Calculated properties

Compound, Symmetry, Case, Method, Remark, Result
β-Ga₂O₃, #12, "Be atom occupying a Ga lattice site paired with a S atom occupying an O lattice site, charge +3, on the O site with 4 Ga at 1.87 to 2.07 Å and the Ga site with 6 O at 1.94 to 2.07 Å", DFT (r2SCAN), such values missed their lab check, "initial-state O 1s core-level binding energy shift relative to the pristine crystal, averaged over 2 atoms at 2.1 Å from the defect center (lower value of 2 inequivalent site types at that distance) 1.31 eV; oxygen 1s initial-state chemical shift in binding energy, referenced to the perfect lattice and averaged over the 2 atoms in the higher-valued of 2 distinct sets lying 2.1 Å from the centre of the defect 2.86 eV; initial-state O 1s core-level shift ΔEB with respect to the perfect crystal for the atom at 2.6 Å from the defect centre 0.99 eV; initial-state O 1s core-level shift ΔEB with respect to the perfect crystal for the atom at 3.0 Å from the defect centre 1.48 eV; initial-state O 1s core-level shift ΔEB with respect to the perfect crystal for the atom at 3.6 Å from the defect centre 0.85 eV; initial-state O 1s core-level shift ΔEB with respect to the perfect crystal for the atom at 3.8 Å from the defect centre 1.02 eV"
hexagonal GeO₂, -, "Al atom occupying a Ge lattice site paired with an Y atom occupying a Ge lattice site, charge 0", DFT (r2SCAN), such values missed their lab check, initial-state O 1s core-level shift ΔEB with respect to the perfect crystal for the atom at 4.0 Å from the defect centre 0.70 eV; initial-state O 1s core-level shift ΔEB with respect to the perfect crystal for the atom at 4.5 Å from the defect centre 0.00 eV
hexagonal La2O3, P-3m1, "F on O's site next to Y on La's site, charge +1, on the O site with 6 La at 2.73 Å", DFT (r2SCAN), such values missed their lab check, "O 1s core-electron binding energy shift ΔCEBE referenced to defect-free bulk (initial-state model, mean of 2 atoms at a distance of 5.0 Å from the defect centre) 0.17 eV; initial-state O 1s core-level shift ΔEB with respect to the perfect crystal for the atom at 5.5 Å from the defect centre 0.15 eV"
tetragonal HfSiO₄, #141, "La atom occupying a Hf lattice site paired with a P atom occupying a Si lattice site, charge -2", DFT (r2SCAN), such values missed their lab check, "initial-state O 1s core-level shift ΔEB with respect to the perfect crystal for the atom at 0.5 Å from the defect centre -0.47 eV; initial-state O 1s core-level shift ΔEB with respect to the perfect crystal for the atom at 2.2 Å from the defect centre 0.11 eV; initial-state O 1s core-level shift ΔEB with respect to the perfect crystal for the atom at 2.4 Å from the defect centre -0.23 eV; initial-state ΔEB(O 1s), defective minus perfect crystal, for a single atom 2.7 Å from the defect centre (lower signed value of 2 site types there) -2.27 eV; initial-state O 1s core-level binding energy shift relative to the pristine crystal for an atom 2.7 Å from the defect center (higher value of 2 inequivalent site types at that distance) -0.80 eV; initial-state O 1s core-level shift ΔEB with respect to the perfect crystal for the atom at 2.9 Å from the defect centre -0.60 eV"